{"formula": "tetragonal Cd5OS4", "sg": "I-4m2, No. 119", "xc": "r2SCAN", "bulk modulus B0 [GPa]": 67}
{"formula": "hexagonal Al5Ra3", "sg": "P63/mmc, No. 194", "xc": "r2SCAN", "bulk modulus B0 [GPa]": 33}